Computed values

crystal & system & functional & remark & thermochemical threshold at 0 K [eV] \\
\hline
gas-phase dissociative ionization e⁻ + tBu-amd → CH3C(N)NC(CH3)3⁺ (rearranged) + tBu + 2 e⁻ & parent molecule: the neutral radical of the N,N'-di-tert-butylacetamidinato ligand & B2GP-PLYP-D3(BJ)//ωB97X-D3(BJ) & not checked against measurements & 8.44 \\
formation of the IrOF2⁺/O⁻ ion pair in electron collisions with free IrO2F2 molecules & - & ωB97M-V//ωB97X-D3(BJ) & not checked against measurements & 11.96 \\
Br⁺ fragment ion production via e⁻ + InClBr → InCl + Br⁺ + 2e⁻ in the gas phase & - & r2SCAN-D4//ωB97X-D3(BJ) & not checked against measurements & 13.42 \\
the gas-phase dissociative electron attachment e⁻ + SiH2(NHtBu) → SiH2⁻ + NHtBu & - & B2GP-PLYP-D3(BJ)//ωB97X-D3(BJ) & not checked against measurements & 2.28 \\
formation of the TiO⁺/I⁻ ion pair in electron collisions with free TiOI molecules & - & B2GP-PLYP-D3(BJ)//ωB97X-D3(BJ) & not checked against measurements & 7.22 \\
gas-phase electron-impact dissociative ionization e + MoSCl → MoCl⁺ + S + 2e & - & PBE0-D3(BJ)//ωB97X-D3(BJ) & not checked against measurements & 12.45 \\
formation of the SiH2(NH2)⁺/H⁻ ion pair in electron collisions with free SiH3(NH2) molecules & - & r2SCAN-D4//ωB97X-D3(BJ) & not checked against measurements & 9.80 \\
the gas-phase ion-pair formation e⁻ + SiH(NMe2)2 → Si(NMe2)2⁺ + H⁻ + e⁻ & - & PBE0-D3(BJ)//ωB97X-D3(BJ) & not checked against measurements & 8.68 \\
the gas-phase dissociative ionization e⁻ + InCl(AsH3) → In(AsH3)⁺ + Cl + 2 e⁻ & - & ωB97M-V//ωB97X-D3(BJ) & not checked against measurements & 9.76 \\
H⁺ fragment ion production via e⁻ + P(O)H2 → P(O)H + H⁺ + 2e⁻ in the gas phase & - & ωB97M-V//ωB97X-D3(BJ) & not checked against measurements & 15.44 \\
dissociative electron attachment to gas-phase HfO(OH) producing HfO⁻ and OH & - & PBE0-D3(BJ)//ωB97X-D3(BJ) & not checked against measurements & 4.09 \\
dissociative electron capture by gaseous WF5 to give WF4⁻ and atomic fluorine & - & CCSD(T)//ωB97X-D3(BJ) & not checked against measurements & 2.49 \\
gas-phase NCC⁺ production via e⁻ + HC3N → NCC⁺ + CH + 2e⁻ & parent molecule: cyanoacetylene & B2GP-PLYP-D3(BJ)//ωB97X-D3(BJ) & this method's mean absolute error is over its lab check's limit & 20.16 \\
electron-induced fragmentation of a free Ti(OH) molecule into a singly charged titanium cation, neutral OH and 2 outgoing electrons & - & B2GP-PLYP-D3(BJ)//ωB97X-D3(BJ) & not checked against measurements; a ground state's spin is unsure & 11.17 \\
InF + Cl⁻ channel of DEA to gaseous InFCl & - & r2SCAN-D4//ωB97X-D3(BJ) & not checked against measurements & -1.64 \\
the gas-phase dissociative ionization e⁻ + SiH2(NMe3) → SiH(NMe3)⁺ + H + 2 e⁻ & - & r2SCAN-D4//ωB97X-D3(BJ) & not checked against measurements & 9.33 \\
the gas-phase dissociative ionization e⁻ + GeFBr3 → GeBr3⁺ + F + 2 e⁻ & - & r2SCAN-D4//ωB97X-D3(BJ) & not checked against measurements & 13.04 \\
the gas-phase dissociative electron attachment e⁻ + WCl2Br2 → WCl2Br⁻ + Br & - & PBE0-D3(BJ)//ωB97X-D3(BJ) & not checked against measurements & 1.40 \\
dissociative electron capture by gaseous TiCl3(NCO) to give TiCl2(NCO)⁻ and atomic chlorine & - & r2SCAN-D4//ωB97X-D3(BJ) & not checked against measurements & 2.36 \\
gas-phase dissociative electron attachment e⁻ + B(SiMe3)Cl2 → BCl2⁻ + SiMe3 & - & ωB97M-V//ωB97X-D3(BJ) & not checked against measurements & 2.52 \\
dissociative electron capture by gaseous FeI2(CO)4 to give FeI(CO)4⁻ and atomic iodine & - & ωB97M-V//ωB97X-D3(BJ) & not checked against measurements; far from the other functionals; the double hybrid and the other functionals disagree & -0.69 \\
gas-phase ion-pair formation e⁻ + Si2H5(NiPr2) → SiH3SiH2N(CH(CH3)2)CHCH3⁺ + CH3⁻ + e⁻ & parent molecule: (diisopropylamino)disilane & CCSD(T)//ωB97X-D3(BJ) & not checked against measurements & 8.42 \\
gas-phase dissociative ionization e⁻ + HfH(NMe2)3 → HfH(NMe2)2⁺ + NMe2 + 2 e⁻ & - & B2GP-PLYP-D3(BJ)//ωB97X-D3(BJ) & not checked against measurements & 10.05 \\
gas-phase dissociative electron attachment e⁻ + GePhCl3 → GePhCl2⁻ + Cl & - & ωB97M-V//ωB97X-D3(BJ) & not checked against measurements & 0.89 \\